Computed values

| crystal | system | theory | remark | result |
|---|---|---|---|---|
| gaseous Mg(NH2)(NHtBu) | name: amido(tert-butylamido)magnesium | binary-encounter-Bethe (BEB) theory on G0W0 levels//ωB97X-D3(BJ) | not checked against measurements | total ionization cross section at an incident electron energy of 50 eV 19.7 Å²; total ionization cross section at an incident electron energy of 70 eV 20.6 Å²; total ionization cross section at an incident electron energy of 100 eV 19.8 Å²; total ionization cross section at an incident electron energy of 200 eV 15.4 Å²; total ionization cross section at an incident electron energy of 500 eV 8.94 Å²; total ionization cross section at an incident electron energy of 1000 eV 5.38 Å² |
| gaseous TaCl(OMe) | name: chloro(methoxo)tantalum | binary-encounter-Bethe (BEB) theory on G0W0 levels//ωB97X-D3(BJ) | not checked against measurements; a ground state's spin is unsure; spin-contaminated | total ionization cross section at an incident electron energy of 50 eV 13.7 Å²; total ionization cross section at an incident electron energy of 70 eV 14.1 Å²; total ionization cross section at an incident electron energy of 100 eV 13.5 Å²; total ionization cross section at an incident electron energy of 200 eV 10.6 Å²; total ionization cross section at an incident electron energy of 500 eV 6.16 Å²; total ionization cross section at an incident electron energy of 1000 eV 3.72 Å² |
| gaseous ScF | name: scandium monofluoride | binary-encounter-Bethe (BEB) theory on Hartree-Fock orbitals with an ωB97M-V threshold | not checked against measurements; its ionization threshold is unsure; spin-contaminated | total ionization cross section at an incident electron energy of 50 eV 5.87 Å²; total ionization cross section at an incident electron energy of 70 eV 5.85 Å²; total ionization cross section at an incident electron energy of 100 eV 5.54 Å² |
| gaseous Ta(OMe)4 | name: tetramethoxotantalum | binary-encounter-Bethe (BEB) theory on G0W0 levels//ωB97X-D3(BJ) | not checked against measurements | total ionization cross section at an incident electron energy of 50 eV 23.3 Å²; total ionization cross section at an incident electron energy of 70 eV 25.0 Å²; total ionization cross section at an incident electron energy of 100 eV 24.8 Å²; total ionization cross section at an incident electron energy of 200 eV 20.2 Å²; total ionization cross section at an incident electron energy of 500 eV 12.1 Å²; total ionization cross section at an incident electron energy of 1000 eV 7.42 Å² |
| gaseous MoCp2Me2 | name: bis(cyclopentadienyl)dimethylmolybdenum | binary-encounter-Bethe (BEB) theory on G0W0 levels//ωB97X-D3(BJ) | not checked against measurements | total ionization cross section at an incident electron energy of 50 eV 38.0 Å²; total ionization cross section at an incident electron energy of 70 eV 39.3 Å²; total ionization cross section at an incident electron energy of 100 eV 37.6 Å²; total ionization cross section at an incident electron energy of 200 eV 29.3 Å²; total ionization cross section at an incident electron energy of 500 eV 16.9 Å²; total ionization cross section at an incident electron energy of 1000 eV 10.2 Å² |
| gaseous MoH(CO)4 | name: tetracarbonylhydridomolybdenum | binary-encounter-Bethe (BEB) theory on G0W0 levels//ωB97X-D3(BJ) | not checked against measurements | total ionization cross section at an incident electron energy of 50 eV 17.1 Å²; total ionization cross section at an incident electron energy of 70 eV 18.6 Å²; total ionization cross section at an incident electron energy of 100 eV 18.6 Å²; total ionization cross section at an incident electron energy of 200 eV 15.4 Å²; total ionization cross section at an incident electron energy of 500 eV 9.42 Å²; total ionization cross section at an incident electron energy of 1000 eV 5.81 Å² |
| gaseous V(NHMe)4 | name: tetrakis(methylamido)vanadium | binary-encounter-Bethe (BEB) theory on Hartree-Fock orbitals with an ωB97M-V threshold | not checked against measurements | total ionization cross section at an incident electron energy of 50 eV 22.7 Å²; total ionization cross section at an incident electron energy of 70 eV 24.3 Å²; total ionization cross section at an incident electron energy of 100 eV 24.0 Å²; total ionization cross section at an incident electron energy of 200 eV 19.4 Å²; total ionization cross section at an incident electron energy of 500 eV 11.6 Å²; total ionization cross section at an incident electron energy of 1000 eV 7.08 Å² |
| gaseous TaO | name: tantalum monoxide | binary-encounter-Bethe (BEB) theory on G0W0 levels//ωB97X-D3(BJ) | not checked against measurements | total ionization cross section at an incident electron energy of 50 eV 7.42 Å²; total ionization cross section at an incident electron energy of 70 eV 7.51 Å²; total ionization cross section at an incident electron energy of 100 eV 7.13 Å²; total ionization cross section at an incident electron energy of 200 eV 5.59 Å²; total ionization cross section at an incident electron energy of 500 eV 3.29 Å²; total ionization cross section at an incident electron energy of 1000 eV 2.00 Å² |
| gaseous ZrCpCl2 | name: dichloro(cyclopentadienyl)zirconium | binary-encounter-Bethe (BEB) theory on G0W0 levels//ωB97X-D3(BJ) | not checked against measurements | total ionization cross section at an incident electron energy of 50 eV 22.5 Å²; total ionization cross section at an incident electron energy of 70 eV 23.4 Å²; total ionization cross section at an incident electron energy of 100 eV 22.5 Å²; total ionization cross section at an incident electron energy of 200 eV 17.5 Å²; total ionization cross section at an incident electron energy of 500 eV 10.1 Å²; total ionization cross section at an incident electron energy of 1000 eV 6.07 Å² |
| gaseous Ge(NMe2)3 | name: tris(dimethylamido)germanium | binary-encounter-Bethe (BEB) theory on G0W0 levels//ωB97X-D3(BJ) | not checked against measurements | total ionization cross section at an incident electron energy of 50 eV 29.1 Å²; total ionization cross section at an incident electron energy of 70 eV 30.5 Å²; total ionization cross section at an incident electron energy of 100 eV 29.4 Å²; total ionization cross section at an incident electron energy of 200 eV 23.0 Å²; total ionization cross section at an incident electron energy of 500 eV 13.3 Å²; total ionization cross section at an incident electron energy of 1000 eV 8.03 Å² |
| gaseous SiF | name: fluorosilylidyne radical | binary-encounter-Bethe (BEB) theory on G0W0 levels//ωB97X-D3(BJ) | not checked against measurements | total ionization cross section at an incident electron energy of 50 eV 4.50 Å²; total ionization cross section at an incident electron energy of 70 eV 4.66 Å²; total ionization cross section at an incident electron energy of 100 eV 4.49 Å²; total ionization cross section at an incident electron energy of 200 eV 3.57 Å²; total ionization cross section at an incident electron energy of 500 eV 2.13 Å²; total ionization cross section at an incident electron energy of 1000 eV 1.30 Å² |
| gaseous Mn(EtCp) | name: (ethylcyclopentadienyl)manganese | binary-encounter-Bethe (BEB) theory on G0W0 levels//ωB97X-D3(BJ) | not checked against measurements | total ionization cross section at an incident electron energy of 50 eV 20.7 Å²; total ionization cross section at an incident electron energy of 70 eV 21.7 Å²; total ionization cross section at an incident electron energy of 100 eV 21.1 Å²; total ionization cross section at an incident electron energy of 200 eV 16.9 Å²; total ionization cross section at an incident electron energy of 500 eV 10.0 Å²; total ionization cross section at an incident electron energy of 1000 eV 6.14 Å² |
| gaseous Mo(CO)2(PH3) | name: dicarbonyl(phosphine)molybdenum | binary-encounter-Bethe (BEB) theory on G0W0 levels//ωB97X-D3(BJ) | not checked against measurements | total ionization cross section at an incident electron energy of 50 eV 18.4 Å²; total ionization cross section at an incident electron energy of 70 eV 19.1 Å²; total ionization cross section at an incident electron energy of 100 eV 18.5 Å²; total ionization cross section at an incident electron energy of 200 eV 14.7 Å²; total ionization cross section at an incident electron energy of 500 eV 8.63 Å²; total ionization cross section at an incident electron energy of 1000 eV 5.24 Å² |
| gaseous PtHMe(cod) | name: (1,5-cyclooctadiene)hydrido(methyl)platinum | binary-encounter-Bethe (BEB) theory on Hartree-Fock orbitals with an ωB97M-V threshold | not checked against measurements | total ionization cross section at an incident electron energy of 50 eV 26.7 Å²; total ionization cross section at an incident electron energy of 70 eV 28.3 Å²; total ionization cross section at an incident electron energy of 100 eV 27.6 Å²; total ionization cross section at an incident electron energy of 200 eV 22.0 Å²; total ionization cross section at an incident electron energy of 500 eV 13.0 Å²; total ionization cross section at an incident electron energy of 1000 eV 7.87 Å² |